According to r2SCAN+rVV10//rev-vdW-DF2, MoCp(CO)2(NO) adsorbed on Mo(110) precovered with 11.4 O per nm² (1.75 nm² surface supercell) (remark: the same calculation in rev-vdW-DF2 missed its lab check on clean surfaces; the layer rearranges into a higher form than its reference, and a lower one may exist; the layer has a lower arrangement that the search missed) has an adsorption energy (negative if bound) of -3.58 eV.
According to RPBE//rev-vdW-DF2, SiHCl3 adsorbed on Si-terminated hexagonal MoSi2(10-11) (remark: the same calculation in rev-vdW-DF2 missed its lab check) has an adsorption energy (negative if bound) of 0.22 eV and a formation energy (against HCl(g), SiH4(g) and H2(g)) of -1.92 eV.
According to RPBE-D3//r2SCAN+rVV10, ZrCp(NMe2)3 adsorbed on fluorinated monoclinic HfO2(001), with 7.6 bridging F per nm² (undissociated, 0.95 molecules/nm²) (remark: not checked against measurements; one of several forms of this termination; the surface is metastable, as it has a lower form) has an adsorption energy (negative if bound) of -1.63 eV.
At the ωB97M-V//r2SCAN+rVV10 level, HBr adsorbed on silicon (100)-(2×1) with one OH and one H on every dimer, the OH groups lined up on the same side of the row (undissociated, 0.85 molecules/nm²) (remark: not checked against measurements; at best metastable, as a reacted form is lower in r2SCAN+rVV10) shows an adsorption energy (negative if bound) of -0.38 eV.
According to optB88-vdW//rev-vdW-DF2, SiCl₃I* on Si-terminated C54-TiSi₂(111) (remark: the same calculation in rev-vdW-DF2 missed its lab check) has an adsorption energy (negative if bound) of -0.58 eV and a formation energy (against HCl(g), SiH4(g), HI(g) and H2(g)) of -3.67 eV.
At the rev-vdW-DF2//r2SCAN+rVV10 level, SiHMe3 adsorbed on amorphous SiO2 with 4.1 Si-CH3 per nm² (undissociated, 0.69 molecules/nm²) (remark: not checked against measurements; one small patch, and a learned potential made the glass) shows an adsorption energy (negative if bound) of -0.41 eV.
At the rev-vdW-DF2 level, cyclo[C(CH2CH3)CH2CH2CH2CH2CH] adsorbed on Ru(0001) (remark: this method missed its lab check) shows an adsorption energy (negative if bound) of -1.55 eV and a formation energy (against CH4(g) and H2(g)) of 4.79 eV.
At the r2SCAN+rVV10//rev-vdW-DF2 level, HCN/TiN(100) with mixed N/Ti termination (remark: the same calculation in rev-vdW-DF2 missed its lab check) shows an adsorption energy (negative if bound) of -0.90 eV and a formation energy (against CH4(g), NH3(g) and H2(g)) of 2.68 eV.
According to HSE06-D3//r2SCAN+rVV10, NH₃ on rutile TiO₂(110) with a fluorinated surface of 5.2 terminal and 5.2 bridging F per nm² (undissociated, 0.87 molecules/nm²) (remark: not checked against measurements; depends on the slab's thickness; the surface is metastable, as it has a lower form) has an adsorption energy (negative if bound) of -0.82 eV.
At the optB88-vdW//rev-vdW-DF2 level, CH₃NCH₂* on Ir(111) (remark: the same calculation in rev-vdW-DF2 missed its lab check) shows an adsorption energy (negative if bound) of -1.90 eV and a formation energy (against CH4(g), NH3(g) and H2(g)) of 1.14 eV.
According to HSE06-D3//r2SCAN+rVV10, MeCpH adsorbed on hydroxylated α-Al2O3(0001), with 15.3 bridging OH per nm² (undissociated, 0.73 molecules/nm²) (remark: not checked against measurements) has an adsorption energy (negative if bound) of -0.72 eV.
According to rev-vdW-DF2//r2SCAN+rVV10, CoCp(CO)2 adsorbed on amorphous Si3N4 with 4.3 NH2 and 4.3 NH per nm² (coverage 0.86 per nm², intact) (remark: not checked against measurements; one small patch, and a learned potential made the glass; the surface is metastable, as it has a lower form) has an adsorption energy (negative if bound) of -0.62 eV.
At the RPBE-D3//r2SCAN+rVV10 level, Mo(CO)₆ adsorbed on germanium (100)-(2×1) terminated with one Cl per dimer atom (undissociated, 0.78 molecules/nm²) (remark: not checked against measurements) shows an adsorption energy (negative if bound) of -0.30 eV.
According to r2SCAN+rVV10//rev-vdW-DF2, NHNH/HfN(100) with mixed Hf/N termination (remark: the same calculation in rev-vdW-DF2 missed its lab check; the program warned about an electronic state) has an adsorption energy (negative if bound) of -3.50 eV and a formation energy (against NH3(g) and H2(g)) of 0.08 eV.